Relaxed structures from a DFT study of interstitial Si near the interface of HfO2/SiO2 on Si(001)

They can include metastable forms and reference structures, such as a clean host or a free molecule. Learned potentials proposed many of the starting structures, and made any amorphous part.

A periodic cell (H4Hf33O130Si123, charge +2), relaxed in r2SCAN:
290
Lattice="10.8885 0 0 0 10.8885 0 1.0762 -0.3654 37.9438" pbc="T T T"
O 2.867 2.741 0.08
O 8.326 8.112 0.146
Si 4.042 3.867 0.275
Si 9.465 9.271 0.267
Si 1.61 1.744 0.394
Si 2.008 7.051 0.382
Si 4.102 9.384 0.389
Si 7.524 1.804 0.549
Si 7.215 6.969 0.475
Si 9.191 3.582 0.577
Si 0.244 8.15 1.538
Si 2.833 0.055 1.586
Si 5.68 2.781 1.628
Si 8.483 0.024 1.702
Si 3.036 5.465 1.716
Si 5.637 8.194 1.71
Si 0.112 2.771 1.825
Si 8.319 5.387 1.776
Si 4.273 1.383 2.954
Si 9.785 6.797 2.986
Si 1.535 9.541 2.981
Si 7.03 9.573 3.026
Si 6.932 4.107 3.135
Si 1.561 4.161 3.058
Si 4.352 6.811 3.113
Si 9.79 1.303 3.172
Si 5.627 0.031 4.363
Si 2.93 2.741 4.359
Si 8.351 2.711 4.42
Si 0.214 5.495 4.428
Si 2.916 8.197 4.367
Si 8.401 8.17 4.351
Si 5.651 5.469 4.515
Si 0.258 10.844 4.475
Si 4.282 9.551 5.747
Si 1.606 1.378 5.772
Si 6.979 1.369 5.761
Si 4.252 4.087 5.784
Si 9.73 4.097 5.76
Si 7.057 6.841 5.789
Si 1.567 6.855 5.765
Si 9.732 9.504 5.775
Si 2.947 0.024 7.146
Si 8.357 0.002 7.094
Si 0.21 2.733 7.114
Si 5.634 2.733 7.123
Si 2.907 5.478 7.114
Si 8.389 5.456 7.15
Si 0.202 8.169 7.148
Si 5.657 8.196 7.119
Si 4.307 1.386 8.513
Si 9.711 1.365 8.457
Si 1.559 4.121 8.473
Si 6.994 4.089 8.485
Si 4.284 6.819 8.474
Si 9.741 6.815 8.523
Si 1.562 9.54 8.489
Si 7.02 9.554 8.485
Si 11.051 -0.004 9.822
Si 8.344 2.708 9.835
Si 2.943 2.791 9.827
Si 5.63 5.45 9.842
Si 2.939 8.188 9.844
Si 5.683 0.026 9.856
Si 11.097 5.447 9.868
Si 8.36 8.188 9.858
Si 1.55 1.399 11.082
Si 9.691 4.08 11.176
Si 1.579 6.824 11.209
Si 6.972 6.824 11.191
Si 4.334 9.545 11.192
Si 9.698 9.549 11.25
Si 7.015 1.366 11.268
Si 4.298 4.115 11.264
Si 2.953 0.101 12.408
Si 11.062 2.68 12.462
Si 8.325 5.457 12.519
Si 5.66 2.733 12.638
Si 2.95 5.522 12.614
Si 5.66 8.176 12.611
Si 11.096 8.177 12.558
Si 8.32 -0.025 12.677
Si 1.652 9.604 13.741
Si 1.521 4.074 13.77
Si 4.266 1.34 13.941
Si 9.76 1.338 13.935
Si 9.693 6.808 13.877
Si 7.01 4.13 13.985
Si 4.254 6.911 14.057
Si 6.976 9.493 14.11
Si 0.54 0.193 15.145
Si 2.613 2.529 15.11
Si 10.876 5.212 15.085
Si 8.693 2.99 15.185
Si 3.291 8.787 15.195
Si 5.092 10.415 15.222
Si 5.861 5.741 15.304
Si 8.193 7.846 15.371
O 1.547 1.393 15.6
O 9.791 4.11 15.726
O 7.037 6.769 15.81
H 0.699 5.893 16.194
O 8.083 2.231 16.522
O 2.998 3.226 16.542
H 5.372 -0.071 16.634
O 11.218 10.307 16.59
O 5.16 5.234 16.703
O 2.525 8.686 16.687
O 8.948 8.177 16.813
Si 1.332 9.416 17.508
Si 7.786 2.701 18.023
Si 2.44 3.428 18.037
O 0.942 4.114 18.044
O 6.284 3.306 18.109
Si 5.232 4.544 18.139
Si 9.764 7.67 18.105
O 9.875 6.056 18.163
O 11.238 8.319 18.193
O 9.053 3.606 18.5
Si 10.373 4.581 18.647
O 3.722 4.235 18.697
O 2.037 10.291 18.698
O 2.327 2.037 18.852
O 7.657 1.411 19.02
O 5.963 5.514 19.24
O 8.903 8.25 19.437
Si 1.943 0.704 19.649
O 11.252 0.8 20.093
O 6.399 10.09 20.056
O 10.642 4.613 20.24
Si 7.284 0.534 20.28
O 8.884 -0.154 20.612
Si 6.307 5.334 20.787
Si 8.977 9.05 20.815
O 2.801 0.587 21.02
Si 10.143 0.909 21.209
Si 11.039 7.147 21.152
O 7.817 5.009 21.331
O 6.185 6.832 21.411
O 9.579 2.357 21.486
O 5.283 4.252 21.467
Hf 5.75 8.845 21.47
O 10.436 8.865 21.512
O 3.864 8.302 21.624
O 6.968 1.231 21.673
O 3.158 5.758 21.698
Hf 9.7 4.297 21.869
O 7.849 8.678 21.929
O 2.907 3.128 22.3
Si 3.892 4.406 22.254
O 9.832 6.548 22.346
O 1.397 7.6 22.3
Si 2.968 7.205 22.372
O 10.471 0.27 22.654
O 5.103 10.441 22.656
Hf 3.161 1.06 22.904
Hf 7.727 6.666 23.019
O 11.293 4.548 23.123
Hf 11.464 9.377 23.355
O 2.441 9.942 23.389
Hf 6.502 0.899 23.616
O 1.442 1.744 23.739
O 4.913 2.058 23.723
O 6.531 5.211 23.774
O 5.832 7.798 23.767
O 3.856 4.716 23.878
O 8.887 4.773 23.914
O 8.443 1.996 24.021
O 3.33 7.327 24.005
Hf 1.892 3.769 24.229
Hf 4.377 9.303 24.268
Hf 10.383 1.503 24.513
Hf 10.43 6.006 24.604
O 8.642 7.37 24.671
O 11.408 7.866 24.708
Hf 7.49 3.665 24.934
Hf 5.098 6.071 24.921
O 6.214 10.168 24.887
O 10.782 10.475 24.948
O 3.705 0.341 25.124
O 1.417 5.528 25.32
O 11.093 3.16 25.433
O 6.613 1.685 25.604
O 5.633 4.122 25.815
O 2.774 2.959 25.926
Hf 4.657 2.287 26.033
Hf 2.132 7.309 26.015
O 3.721 8.741 26.106
O 6.658 6.337 26.312
O 8.556 9.69 26.42
O 3.759 6.044 26.473
O 9.846 6.056 26.532
Hf 8.307 7.551 26.695
O 9.856 1.361 26.784
O 8.051 3.765 26.812
Hf 6.778 10.593 26.788
O 1.44 0.754 26.93
O 1.312 9.093 26.932
Hf 10.438 10.222 26.95
Hf 2.999 10.457 26.975
Hf 1.068 2.698 27.279
O 4.809 0.653 27.403
O 6.488 8.774 27.585
Hf 6.533 4.846 27.793
O 10.001 8.089 27.934
O 5.112 3.225 28.03
O 1.891 6.871 28.071
O 7.393 1.009 28.21
O 10.436 3.892 28.165
Hf 8.909 2.446 28.299
O 2.426 3.771 28.328
O 8.063 6.145 28.447
Hf 3.339 5.555 28.489
Hf 9.986 5.837 28.695
O 5.257 6.237 28.832
O 2.786 9.692 28.925
Hf 0.851 8.525 29.048
O 10.636 10.391 28.952
Hf 5.72 1.699 29.265
O 0.997 1.907 29.344
O 7.36 3.438 29.325
Hf 5.812 8.222 29.411
O 5.512 10.437 29.746
O 3.796 1.47 29.864
O 11.04 6.941 30.067
O 9.347 1.904 30.196
Hf 2.451 2.958 30.251
O 2.991 5.086 30.375
O 7.423 8.108 30.379
Hf 3.681 10.332 30.558
Hf 10.951 0.54 30.654
O 9.586 4.682 30.675
O 4.418 8.403 30.85
O 0.907 9.366 30.931
O 5.863 2.571 31.191
Hf 7.974 3.283 31.355
O 2.016 0.868 31.595
O 1.089 3.688 31.622
Si 10.607 4.508 31.915
Si 7.741 8.378 31.949
O 7.099 4.952 32.025
O 3.526 3.362 32.098
O 9.199 7.819 32.222
Hf 11.184 7.871 32.205
O 7.512 9.943 32.242
O 9.903 0.153 32.291
O 2.422 7.211 32.26
O 7.8 1.703 32.514
Si 4.887 2.611 32.516
Hf 2.545 5.186 32.489
O 11.27 5.809 32.589
O 3.275 9.836 32.675
O 4.34 1.102 32.834
O 6.512 7.592 32.765
Si 8.401 0.261 32.894
O 4.746 5.93 32.931
Si 2.82 0.481 32.995
O 9.759 3.595 32.992
Hf 4.089 7.933 32.994
Si 6.401 5.925 33.087
O 5.489 3.331 33.837
O 11.202 8.752 33.944
O 1.977 0.769 34.294
O 2.45 5.204 34.423
O 8.211 0.083 34.499
O 7.215 5.814 34.481
Si 9.991 3.432 34.68
O 3.432 7.601 34.812
O 11.519 2.869 34.985
O 8.778 2.51 35.167
O 9.665 4.914 35.214
O 9.269 7.465 35.211
O 3.498 2.562 35.264
Si 1.973 1.965 35.418
Si 5.124 2.821 35.379
Si 10.752 8.153 35.382
Si 7.805 1.255 35.545
O 6.194 1.583 35.51
Si 8.51 6.052 35.461
Si 2.444 6.45 35.466
O 11.826 6.986 35.694
O 5.443 3.836 36.603
O 10.815 9.235 36.604
O 1.872 1.288 36.874
O 2.857 5.879 36.915
O 7.893 5.972 36.95
O 8.191 0.799 37.024
H 5.821 9.585 37.113
H 10.729 3.621 37.172
O 4.092 7.884 37.85

A periodic cell (H4Hf33O130Si123, charge +2), relaxed in r2SCAN:
290
Lattice="10.8885 0 0 0 10.8885 0 1.0762 -0.3654 37.9438" pbc="T T T"
O 2.848 2.734 0.081
O 8.313 8.112 0.15
Si 4.026 3.857 0.276
Si 9.452 9.271 0.272
Si 1.591 1.738 0.401
Si 1.993 7.052 0.387
Si 4.088 9.385 0.397
Si 7.196 6.976 0.488
Si 7.504 1.803 0.572
Si 9.171 3.58 0.59
Si 0.23 8.149 1.544
Si 2.817 0.052 1.593
Si 5.661 2.781 1.642
Si 8.47 0.02 1.712
Si 3.022 5.461 1.714
Si 5.621 8.199 1.723
Si 0.096 2.769 1.831
Si 8.301 5.388 1.782
Si 4.256 1.379 2.963
Si 9.77 6.795 2.991
Si 1.52 9.539 2.988
Si 7.018 9.573 3.037
Si 6.915 4.108 3.143
Si 1.548 4.159 3.06
Si 4.336 6.808 3.116
Si 9.777 1.3 3.179
Si 5.613 0.029 4.371
Si 2.914 2.738 4.365
Si 8.336 2.709 4.423
Si 0.201 5.491 4.431
Si 2.901 8.192 4.371
Si 8.388 8.167 4.359
Si 5.635 5.469 4.522
Si 0.245 10.841 4.482
Si 1.592 1.374 5.779
Si 6.966 1.368 5.766
Si 4.237 4.084 5.787
Si 9.716 4.093 5.763
Si 7.043 6.838 5.795
Si 1.554 6.85 5.768
Si 4.269 9.545 5.752
Si 9.719 9.501 5.782
Si 8.344 0 7.097
Si 5.619 2.731 7.125
Si 11.083 2.729 7.119
Si 2.893 5.474 7.119
Si 5.644 8.192 7.125
Si 2.934 0.018 7.15
Si 8.376 5.45 7.153
Si 11.078 8.162 7.15
Si 4.295 1.382 8.513
Si 9.698 1.361 8.463
Si 1.542 4.118 8.475
Si 6.979 4.084 8.488
Si 4.273 6.812 8.478
Si 9.727 6.81 8.524
Si 1.551 9.531 8.492
Si 7.008 9.552 8.487
Si 11.036 -0.019 9.822
Si 8.327 2.704 9.839
Si 2.928 2.785 9.822
Si 5.622 5.447 9.848
Si 2.93 8.18 9.849
Si 5.672 0.024 9.856
Si 11.082 5.444 9.87
Si 8.349 8.185 9.858
Si 1.538 1.385 11.07
Si 9.669 4.082 11.177
Si 1.563 6.82 11.212
Si 6.963 6.829 11.196
Si 4.33 9.54 11.191
Si 7.006 1.355 11.275
Si 4.283 4.107 11.257
Si 9.685 9.537 11.258
Si 2.941 0.088 12.4
Si 11.036 2.659 12.436
Si 8.319 5.472 12.53
Si 5.643 2.726 12.629
Si 2.935 5.511 12.605
Si 5.659 8.184 12.62
Si 11.087 8.174 12.573
Si 8.309 -0.042 12.691
Si 1.5 4.041 13.728
Si 1.642 9.607 13.75
Si 4.26 1.314 13.926
Si 9.755 1.325 13.933
Si 9.701 6.805 13.912
Si 6.983 4.138 13.962
Si 4.23 6.921 14.038
Si 6.981 9.48 14.151
Si 2.6 2.505 15.064
Si 8.655 2.979 15.142
Si 10.876 5.166 15.073
Si 0.533 0.186 15.169
Si 3.269 8.78 15.212
Si 5.078 10.404 15.236
Si 5.835 5.758 15.274
Si 8.21 7.825 15.439
O 1.548 1.384 15.639
O 9.771 4.076 15.699
O 7.03 6.75 15.795
H 0.732 5.797 16.191
O 7.967 2.219 16.436
O 3.031 3.305 16.428
H 5.341 -0.057 16.644
O 11.181 10.255 16.589
O 5.099 5.328 16.676
O 2.495 8.665 16.701
O 8.913 8.061 16.935
Si 1.28 9.362 17.525
Si 2.529 3.385 17.949
Si 7.737 2.685 17.953
O 6.329 3.474 18.067
O 0.991 3.945 18.077
Si 5.217 4.646 18.108
O 10 5.911 18.141
Si 9.787 7.517 18.179
O 11.232 8.237 18.232
O 9.104 3.456 18.38
O 2.647 1.927 18.635
Si 10.4 4.41 18.598
O 3.718 4.274 18.652
O 1.94 10.254 18.726
O 7.499 1.431 18.935
O 5.842 5.642 19.254
Si 2.042 0.754 19.532
O 9.001 7.858 19.612
O 11.428 1.257 19.948
O 6.645 10.071 20.003
Si 7.531 0.534 20.244
O 10.534 4.386 20.223
O 9.108 0.184 20.525
Si 6.329 5.236 20.728
O 2.896 0.579 20.91
O 7.723 4.454 20.964
Si 10.374 0.982 21.099
Si 9.196 7.981 21.199
Hf 6.02 8.821 21.331
O 5.254 4.208 21.418
Si 1.076 6.099 21.382
O 6.4 6.669 21.504
O 7.064 1.226 21.635
O 3.164 5.753 21.748
O 4.143 8.214 21.676
O 10.463 8.757 21.715
Hf 9.477 4.324 21.807
O 10.017 2.345 21.997
O 9.221 6.498 21.956
O 7.898 8.592 22.072
O 2.848 3.155 22.216
Si 3.914 4.344 22.238
O 1.624 7.519 22.299
O 11.005 0.215 22.386
Si 3.198 7.24 22.465
O 5.355 10.284 22.618
Hf 3.167 0.976 22.796
O 11.464 5.089 22.768
Hf 7.613 6.69 23.332
Hf 0.673 9.275 23.267
O 2.61 9.866 23.315
Hf 6.591 0.871 23.523
O 4.902 1.964 23.587
O 1.598 1.771 23.734
O 6.565 5.038 23.841
O 3.899 4.636 23.863
O 8.984 4.803 23.911
Hf 10.443 1.523 24.004
O 8.423 1.97 24.025
O 5.936 7.665 24.036
O 3.486 7.277 24.083
Hf 1.891 3.803 24.16
Hf 4.515 9.274 24.282
O 11.482 7.82 24.718
Hf 10.434 6.013 24.806
O 8.783 7.426 24.802
O 10.681 10.558 24.759
O 6.293 10.178 24.918
Hf 7.537 3.597 25.05
Hf 5.122 5.935 25.036
O 3.759 0.308 25.078
O 11.014 3.2 25.147
O 1.447 5.497 25.351
O 6.598 1.701 25.544
Hf 4.579 2.202 25.732
O 2.74 3.033 25.832
O 5.619 4.02 25.928
Hf 2.196 7.322 26.068
O 3.757 8.782 26.133
O 6.742 6.289 26.343
O 3.783 6.025 26.503
O 8.65 9.791 26.536
O 9.854 5.999 26.645
Hf 6.869 -0.228 26.805
O 1.494 0.812 26.824
Hf 8.338 7.615 26.834
Hf 10.558 10.45 26.847
O 8.046 3.783 26.913
O 1.315 9.145 26.899
O 9.963 1.508 26.956
Hf 3.036 10.491 26.994
Hf 0.972 2.748 27.174
O 4.728 0.911 27.351
O 6.557 8.822 27.564
Hf 6.566 4.934 27.939
O 10 7.961 28.045
O 1.978 6.905 28.075
O 7.322 1.163 28.193
O 10.439 3.936 28.191
O 2.31 3.774 28.282
Hf 8.934 2.505 28.408
O 4.955 3.698 28.459
Hf 3.434 5.465 28.52
O 8.062 6.214 28.557
Hf 9.991 5.859 28.822
O 5.265 6.401 28.848
O 2.773 9.767 28.925
O 10.634 10.364 28.882
Hf 0.855 8.526 29.022
Hf 5.639 1.906 29.229
O 0.936 1.887 29.299
O 7.363 3.497 29.4
Hf 5.8 8.345 29.414
O 5.464 10.513 29.638
O 3.76 1.533 29.868
O 11.125 6.933 30.118
Hf 2.365 2.975 30.208
O 9.319 1.904 30.281
O 2.898 5.102 30.363
O 7.411 8.203 30.377
Hf 10.926 0.504 30.626
Hf 3.681 10.404 30.564
O 9.576 4.697 30.718
O 4.441 8.504 30.887
O 11.762 9.373 30.906
O 5.872 2.532 31.222
Hf 7.958 3.266 31.438
O 1.961 0.878 31.574
O 1.061 3.68 31.65
O 3.517 3.385 32.049
Si 10.596 4.514 31.962
Si 7.734 8.394 31.957
O 7.072 4.946 32.053
O 2.418 7.219 32.249
O 9.192 7.814 32.194
Hf 11.182 7.877 32.201
O 9.893 0.124 32.283
O 7.495 9.946 32.303
Si 4.846 2.605 32.505
Hf 2.541 5.191 32.491
O 7.8 1.697 32.599
O 11.263 5.816 32.625
O 3.197 9.843 32.678
O 4.272 1.097 32.794
O 6.506 7.593 32.754
Si 8.414 0.249 32.936
O 4.724 5.95 32.931
Si 2.745 0.486 32.985
O 9.731 3.609 33.03
Hf 4.062 7.96 32.998
Si 6.378 5.939 33.096
O 5.448 3.31 33.833
O 11.181 8.755 33.945
O 1.914 0.792 34.285
O 2.446 5.209 34.426
O 8.255 0.072 34.545
O 7.183 5.829 34.496
Si 9.966 3.445 34.723
O 3.407 7.616 34.815
O 11.498 2.891 35.016
O 8.759 2.518 35.209
O 9.633 4.928 35.243
O 9.243 7.477 35.213
O 3.478 2.541 35.267
Si 1.945 1.969 35.431
Si 5.105 2.799 35.378
Si 10.732 8.156 35.383
O 6.183 1.562 35.495
Si 8.478 6.068 35.476
Si 2.426 6.456 35.467
Si 7.797 1.247 35.566
O 11.803 6.983 35.687
O 5.431 3.813 36.601
O 10.802 9.233 36.609
O 1.851 1.279 36.88
O 2.839 5.887 36.916
O 7.856 5.992 36.962
O 8.155 0.797 37.053
H 5.807 9.585 37.12
H 10.706 3.616 37.184
O 4.081 7.883 37.856

A periodic cell (H4Hf33O130Si123), relaxed in r2SCAN:
290
Lattice="10.8885 0 0 0 10.8885 0 1.0762 -0.3654 37.9438" pbc="T T T"
O 2.851 2.744 0.145
O 8.308 8.127 0.201
Si 4.036 3.863 0.275
Si 9.463 9.271 0.26
Si 1.595 1.739 0.411
Si 2.005 7.048 0.369
Si 4.096 9.396 0.404
Si 7.199 6.974 0.487
Si 7.512 1.802 0.564
Si 9.179 3.585 0.594
Si 0.238 8.146 1.533
Si 2.823 0.059 1.605
Si 5.671 2.786 1.642
Si 8.484 0.026 1.708
Si 3.03 5.468 1.714
Si 5.625 8.2 1.726
Si 0.097 2.771 1.842
Si 8.304 5.389 1.788
Si 4.263 1.388 2.964
Si 9.775 6.802 2.988
Si 1.519 9.539 2.985
Si 7.022 9.582 3.03
Si 6.916 4.112 3.147
Si 1.552 4.168 3.057
Si 4.333 6.816 3.118
Si 9.775 1.307 3.186
Si 5.616 0.035 4.369
Si 2.915 2.747 4.362
Si 8.335 2.715 4.429
Si 0.201 5.497 4.428
Si 2.898 8.199 4.373
Si 8.388 8.175 4.353
Si 0.244 -0.044 4.48
Si 5.632 5.476 4.521
Si 4.266 9.555 5.749
Si 1.589 1.384 5.773
Si 6.961 1.374 5.768
Si 4.231 4.093 5.787
Si 9.715 4.103 5.762
Si 7.039 6.848 5.79
Si 1.549 6.858 5.768
Si 9.714 9.51 5.779
Si 2.929 0.03 7.144
Si 8.338 0.007 7.098
Si 5.613 2.74 7.123
Si 11.08 2.738 7.116
Si 2.886 5.483 7.119
Si 8.37 5.461 7.148
Si 5.638 8.201 7.121
Si 11.068 8.171 7.147
Si 4.285 1.394 8.51
Si 9.689 1.374 8.458
Si 1.532 4.13 8.476
Si 6.971 4.096 8.481
Si 4.265 6.823 8.476
Si 9.714 6.823 8.521
Si 1.54 9.545 8.481
Si 6.997 9.561 8.488
Si 11.025 -0.005 9.814
Si 8.317 2.718 9.832
Si 2.922 2.799 9.821
Si 5.614 5.457 9.844
Si 2.916 8.194 9.837
Si 5.659 0.035 9.853
Si 11.062 5.457 9.868
Si 8.332 8.191 9.861
Si 1.526 1.4 11.06
Si 9.646 4.098 11.18
Si 1.546 6.838 11.197
Si 6.949 6.831 11.205
Si 4.311 9.55 11.182
Si 9.668 9.554 11.248
Si 6.99 1.375 11.266
Si 4.28 4.12 11.258
Si 2.928 0.106 12.389
Si 11.026 2.678 12.423
Si 5.638 2.74 12.64
Si 2.92 5.532 12.585
Si 8.289 5.468 12.555
Si 5.627 8.188 12.613
Si 11.068 8.19 12.558
Si 8.288 -0.021 12.675
Si 1.491 4.067 13.707
Si 1.616 9.634 13.727
Si 4.239 1.334 13.921
Si 9.73 1.357 13.908
Si 9.684 6.825 13.899
Si 6.953 4.14 14.018
Si 4.193 6.931 14.039
Si 6.94 9.504 14.119
Si 0.509 0.23 15.132
Si 2.594 2.55 15.064
Si 10.889 5.205 15.06
Si 8.673 2.999 15.173
Si 3.225 8.797 15.197
Si 5.045 10.418 15.229
Si 5.768 5.767 15.318
Si 8.156 7.852 15.384
O 1.527 1.425 15.585
O 9.798 4.106 15.67
O 6.987 6.772 15.725
H 0.789 5.836 16.143
O 3.021 3.33 16.426
O 8.109 2.232 16.501
H 5.328 -0.05 16.631
O 11.148 10.323 16.552
O 5.054 5.438 16.75
O 2.42 8.683 16.661
O 8.821 8.103 16.876
Si 1.218 9.404 17.493
O 6.466 3.638 17.932
Si 7.809 2.743 18.006
Si 2.552 3.376 17.974
O 9.978 5.91 17.956
O 1.032 3.993 18.091
Si 9.69 7.498 18.094
O 11.103 8.295 18.128
Si 5.268 4.7 18.167
O 9.2 3.45 18.509
O 2.587 1.881 18.575
Si 10.456 4.5 18.644
O 3.794 4.192 18.663
O 1.891 10.22 18.724
O 7.347 1.502 18.909
O 5.869 5.647 19.341
O 8.925 7.736 19.539
Si 2.074 0.723 19.564
O 6.583 10.061 19.97
O 0.599 1.176 20.062
O 9.098 0.214 20.232
Si 7.489 0.516 20.167
O 10.671 4.778 20.216
Si 1.043 7.568 20.645
O 3.023 0.536 20.847
Si 6.391 5.265 20.832
O 7.825 4.559 21.024
Si 10.263 0.962 21.056
Si 9.147 7.944 21.127
O 10.663 8.596 21.283
O 4.166 8.176 21.407
Hf 5.99 8.907 21.433
O 5.337 4.193 21.477
O 7.138 1.176 21.586
O 6.466 6.73 21.572
O 3.289 5.738 21.703
Hf 9.669 4.41 21.836
O 9.988 2.374 21.863
O 9.309 6.575 22.014
O 8.013 8.707 22
O 1.735 7.71 22.149
O 2.898 3.13 22.171
Si 3.943 4.344 22.241
O 10.565 0.064 22.378
Si 3.301 7.217 22.351
O 5.27 10.325 22.683
Hf 3.211 0.966 22.781
O 11.279 4.805 23.076
Hf 11.517 9.342 23.321
O 2.387 10.025 23.262
Hf 7.644 6.652 23.393
Hf 6.636 0.959 23.492
O 1.496 1.753 23.538
O 4.907 2.004 23.543
O 6.481 5.053 23.834
O 3.869 4.581 23.889
O 8.871 4.879 23.934
O 3.588 7.25 23.948
Hf 10.4 1.537 23.996
O 8.412 2.087 23.981
Hf 1.839 3.787 24.093
O 6.05 7.696 24.149
O 11.516 7.789 24.619
Hf 4.852 9.375 24.609
O 6.753 10.246 24.722
Hf 10.46 5.976 24.758
O 8.853 7.446 24.792
O 10.736 10.607 24.799
O 3.803 0.339 25.029
Hf 5.063 5.957 25.015
Hf 7.481 3.648 25.065
O 11.013 3.069 25.216
O 1.449 5.453 25.368
O 6.559 1.749 25.511
Hf 4.529 2.263 25.675
O 2.668 2.988 25.811
O 5.576 4.056 25.973
O 3.556 8.691 26.025
Hf 2.113 7.275 26.1
O 6.784 6.253 26.317
O 3.764 6.039 26.524
O 9.914 5.979 26.638
O 8.699 9.728 26.562
Hf 6.776 10.617 26.732
Hf 8.393 7.613 26.828
O 1.569 0.752 26.897
O 8.033 3.76 26.927
O 1.246 9.072 26.941
Hf 10.559 10.416 26.883
O 9.991 1.467 27.016
Hf 3.18 10.44 26.974
Hf 0.992 2.673 27.154
O 4.659 1.137 27.379
O 6.705 8.726 27.597
Hf 6.573 4.959 27.936
O 1.912 6.822 28.111
O 10.006 7.898 28.11
O 7.288 1.142 28.176
O 10.442 3.881 28.218
O 2.323 3.724 28.305
Hf 8.905 2.467 28.387
O 4.948 3.777 28.544
Hf 3.441 5.43 28.521
O 8.097 6.148 28.58
Hf 10.029 5.819 28.798
O 5.256 6.429 28.84
O 2.799 9.676 28.905
O 10.629 10.32 28.932
Hf 0.863 8.489 29.028
Hf 5.619 1.92 29.151
O 0.952 1.844 29.375
O 7.345 3.469 29.406
Hf 5.845 8.343 29.38
O 5.423 10.453 29.539
O 3.787 1.493 29.944
Hf 2.387 2.938 30.214
O 11.116 6.91 30.178
O 9.298 1.866 30.289
O 2.898 5.097 30.383
O 7.428 8.178 30.408
Hf 3.666 10.348 30.529
Hf 10.928 0.482 30.631
O 9.581 4.65 30.758
O 4.496 8.493 30.927
O 0.934 9.353 30.93
O 5.89 2.501 31.236
Hf 7.952 3.229 31.4
O 1.978 0.849 31.618
O 1.088 3.665 31.679
Si 10.613 4.485 31.982
Si 7.743 8.392 31.973
O 3.539 3.375 32.073
O 7.108 4.925 32.077
Hf 11.194 7.847 32.169
O 9.905 0.102 32.32
O 2.436 7.201 32.262
O 9.203 7.835 32.253
O 7.487 9.945 32.326
Si 4.869 2.59 32.507
Hf 2.547 5.172 32.471
O 7.822 1.703 32.653
O 11.271 5.791 32.658
O 3.245 9.828 32.71
O 6.532 7.581 32.795
Si 8.423 0.243 32.943
O 4.296 1.109 32.894
O 4.754 5.929 32.947
Si 2.783 0.465 33.001
Hf 4.095 7.944 32.966
O 9.78 3.578 33.079
Si 6.404 5.922 33.1
O 5.464 3.311 33.849
O 11.231 8.715 33.955
O 1.953 0.767 34.319
O 2.464 5.191 34.434
O 7.21 5.807 34.516
O 8.263 0.054 34.566
Si 9.996 3.426 34.736
O 3.444 7.608 34.828
O 11.521 2.871 35.075
O 3.498 2.536 35.334
O 8.801 2.5 35.273
O 9.658 4.9 35.297
O 9.281 7.451 35.256
Si 1.97 1.948 35.44
Si 5.123 2.798 35.373
Si 2.466 6.448 35.447
Si 10.776 8.129 35.375
O 6.204 1.569 35.535
Si 8.505 6.045 35.477
Si 7.815 1.237 35.567
O 11.848 6.977 35.753
O 5.441 3.808 36.618
O 10.812 9.219 36.613
O 1.868 1.261 36.907
O 2.887 5.875 36.914
O 7.872 5.987 36.975
O 8.153 0.774 37.07
H 5.818 9.603 37.136
H 10.747 3.644 37.212
O 4.083 7.899 37.882
